r2SCAN on HSE06 geometries predicts that the Fᵢ-V_Si complex in silicon-I (charge 0, spin 1/2, about Cs symmetry, nucleus: Si with 4 Si at 2.34 to 2.37 Å, 6.06 Å from the atom with the most spin, mean of 2 alike) (remark: the isotropic part lacks core polarization) has an isotropic ²⁹Si hyperfine coupling a of -15.7 MHz and an axial ²⁹Si hyperfine coupling b (A∥ = a + 2b) of -2.30 MHz.